Simulation summary

- tetragonal BaAu$_2$Sn$_2$ [I4/mmm]: r2SCAN meta-GGA zz component of the Ba electric-field-gradient tensor in its principal axis system 7.35 ×10²¹ V/m², EFG asymmetry parameter η at the Ba site 0.00, modulus of the barium nuclear quadrupole coupling e²Qq/h 41.9 MHz, maximum barium nuclear quadrupole resonance (NQR) frequency 21.0 MHz, zz component of the Sn electric-field-gradient tensor in its principal axis system -13.9 ×10²¹ V/m², EFG asymmetry parameter η at the Sn site 0.00